First-principles data

Task: estimate the PBEsol result for Hf2Co3Si4 [No. 164].
Answer: DOS near EF (about ±0.2 eV) 0.699 states/eV per atom